r2SCAN+rVV10 run on amorphous SiO2 film surface with an areal OH density of 4.1/nm², reaction O-H* + HfCp(NMe2)3 → O-Hf(C5H5)(NMe2)2* + HNMe2 (HfCp(NMe2)3 = (cyclopentadienyl)tris(dimethylamido)hafnium) at a full inhibitor layer of butyl(dimethylamino)dimethylsilane (bound by SiMe2(nBu)(NMe2) + H* → SiC6H15* + C2H7N; 2.1 per nm²), less one molecule per cell,, slab cell with a surface area of 1.45 nm² (remark: not checked against measurements; an unconfirmed saddle; one patch of a glass that a learned potential made; the slab has a lower form) finished: transition-state energy (relative to the separated reactants) = -0.90 eV, activation barrier (from the adsorbed state) = 0.15 eV, shift of the transition-state energy by the inhibitor (inhibited less uninhibited surface, each at its best site) = 0.69 eV
optB88-vdW//r2SCAN+rVV10 run on amorphous Al2O3 film surface with an areal OH density of 7.2/nm², reaction [C5H7O2]* + MoOF4 → F* + [C5H7O2]MoOF3* at a full inhibitor layer of acetylacetone (enol) (bound by Hacac + OH* → C5H7O2* + H2O; 3.6 per nm²), less one molecule per cell,, slab cell with a surface area of 1.11 nm² (remark: not checked against measurements; one patch of a glass that a learned potential made; the slab has a lower form) finished: transition-state energy (relative to the separated reactants) = 0.55 eV, activation barrier (from the adsorbed state) = 1.78 eV, reaction energy (from the separated reactants to the adsorbed products) = -0.05 eV
optB88-vdW//r2SCAN+rVV10 run on pristine Ru(0001), reaction [C5H14NSi]* + Ru(acac)2(CO)2 → acac* + [C5H14NSi]Ru(acac)(CO)2* (Ru(acac)2(CO)2 = bis(acetylacetonato)dicarbonylruthenium) at a full inhibitor layer of (dimethylamino)trimethylsilane (bound by SiMe3(NMe2) → SiC5H14N* + ½ H2; 1.9 per nm²), slab cell with a surface area of 1.57 nm² (remark: not checked against measurements; from a constrained structure, not a true saddle) finished: transition-state energy (relative to the separated reactants) = 3.19 eV, activation barrier (from the adsorbed state) = 4.26 eV
optB88-vdW//r2SCAN+rVV10 run on a-Si3N4 with 4.3 NH2/nm² and 4.3 NH/nm², reaction N-H* + HfCp2Cl2 → N-Hf(C5H5)2Cl* + HCl (HfCp2Cl2 = dichlorobis(cyclopentadienyl)hafnium), slab cell with a surface area of 1.16 nm² (remark: r2SCAN+rVV10 missed its lab check on barriers; its edge-sharing tetrahedra may be unusually reactive; one patch of a glass that a learned potential made; the slab has a lower form) finished: transition-state energy (relative to the separated reactants) = -0.13 eV
ωB97M-V//r2SCAN+rVV10 run on amorphous HfO2 film surface with an areal OH density of 6.7/nm², reaction O-H* + Ru(tmm)(CO)3 → O-Ru(CO)3(tmm·H)* (Ru(tmm)(CO)3 = tricarbonyl(trimethylenemethane)ruthenium) at a full inhibitor layer of butylphosphonic acid (bound by BuPO3H2 + OH* → PC4H10O3* + H2O; 3.3 per nm²), slab cell with a surface area of 1.19 nm² (remark: not checked against measurements; a higher saddle may lie on the way; from a constrained structure, not a true saddle; one patch of a glass that a learned potential made) finished: transition-state energy (relative to the separated reactants) = 2.11 eV, activation barrier (from the adsorbed state) = 2.75 eV, shift of the transition-state energy by the inhibitor (inhibited less uninhibited surface, each at its best site) = 1.56 eV
rev-vdW-DF2//r2SCAN+rVV10 run on pristine Co(0001), reaction HfCl4 → HfCl3* + Cl* at a full inhibitor layer of butanethiol (bound by BuSH → C4H9S* + ½ H2; 6.1 per nm²), slab cell with a surface area of 1.47 nm² (remark: not checked against measurements; an inhibitor lifts off the surface, over an unknown barrier; from a constrained structure, not a true saddle; includes a rearrangement of the surface) finished: transition-state energy (relative to the separated reactants) = 2.23 eV, activation barrier (from the adsorbed state) = 2.49 eV, shift of the transition-state energy by the inhibitor (inhibited less uninhibited surface, each at its best site) = 3.97 eV
optB88-vdW//r2SCAN+rVV10 run on pristine W(110), reaction Ru(EtCp)2 → C14H17Ru* + H* (by C-H scission; Ru(EtCp)2 = bis(ethylcyclopentadienyl)ruthenium) at a full inhibitor layer of bis(dimethylamino)dimethylsilane (bound by SiMe2(NMe2)2 → SiC4H12N* + C2H6N*; 1.3 per nm²), slab cell with a surface area of 1.48 nm² (remark: not checked against measurements; an unconfirmed saddle; the inhibitors move aside, over an unknown barrier) finished: transition-state energy (relative to the separated reactants) = 0.71 eV, activation barrier (from the adsorbed state) = 1.62 eV, shift of the transition-state energy by the inhibitor (inhibited less uninhibited surface, each at its best site) = 3.83 eV
RPBE//r2SCAN+rVV10 run on O-terminated TiN(111) with 1 ML O on the sites of the next N layer and H on 1/3 of the O atoms, reaction O-H* + AlMe2(OiPr) → O-AlMe(OiPr)* + CH4 (AlMe2(OiPr) = isopropoxodimethylaluminium), slab cell with a surface area of 0.93 nm² (remark: r2SCAN+rVV10 missed its lab check on barriers) finished: transition-state energy (relative to the separated reactants) = -0.29 eV